DFT (r2SCAN) run on tetragonal TcSr2O4 (space group I4/mmm, #139) finished: gap slope with pressure = -22.9 meV/GPa, calculated gap slope with log volume = 3.24 eV, calculated least direct gap slope with log volume = 2.21 eV, log moment slope with log volume = 0.61, hydrostatic bulk modulus = 142 GPa